Computed values

1. InGaZnO4 with an amorphous structure, Ga atom (bonded to 4 O; 3.63 Å from the defect) at interstitial H (charge -1; as H on metal; nearest metals Zn at 1.7 Å, Ga at 1.7 Å, Ga at 3.1 Å, In at 3.4 Å and In at 3.4 Å): HSE06 on r2SCAN geometries (remark: such values missed their lab check; a learned potential made the glass; usually not the lowest form at this charge; includes a lasting rearrangement of the glass) C_Q (e²qQ/h) of ⁷¹Ga 23.5 MHz
2. Ga2O3 with an amorphous structure, Ga atom (bonded to 4 O; 2.78 Å from the defect) at interstitial H (charge +1; as a hydroxyl; nearest metals Ga at 2.4 Å, Ga at 2.5 Å, Ga at 2.8 Å, Ga at 3.3 Å and Ga at 3.3 Å): r2SCAN meta-GGA (remark: such values missed their lab check; a learned potential made the glass; includes a lasting rearrangement of the glass) C_Q (e²qQ/h) of ⁷¹Ga 14.0 MHz, EFG asymmetry parameter η 0.32
3. amorphous phase of In-Ga-Zn-O with 1:3:2 cation stoichiometry, Ga atom (bonded to 4 O at 1.82 to 1.92 Å), non-defective cell, melt-quench realization 1: HSE06 on r2SCAN geometries (remark: such values missed their lab check; a learned potential made the glass) C_Q (e²qQ/h) of ⁷¹Ga -16.3 MHz
4. amorphous phase of In-Ga-Zn-O with 2:1:1 cation stoichiometry, Ga atom (bonded to 4 O; 3.71 Å from the defect) at an O vacancy (charge 0; the missing O was bonded to 2 In and 1 Ga; nearest metals Ga at 1.6 Å, In at 1.9 Å, In at 2.6 Å, Zn at 2.7 Å and Zn at 2.9 Å): r2SCAN meta-GGA (remark: such values missed their lab check; a learned potential made the glass) C_Q (e²qQ/h) of ⁷¹Ga -19.6 MHz, EFG asymmetry parameter η 0.28